crystal & space group & functional & calculated band gap [eV] \\
\hline
LaNaTe$_2$ & R$\bar{3}$m, No. 166 & DFT-HSE06 & 2.09 \\